HSE06 hybrid DFT predicts that a S dopant on a Te site (STe) in rhombohedral antimony telluride (R-3m) (on the 6c site with 3 Sb neighbours at a mean 3.00 Å) has a minimum S–Sb interatomic distance in charge state 0 of 2.66 Å and a displacement of S from the lattice site in charge state 0 of 0.49 Å.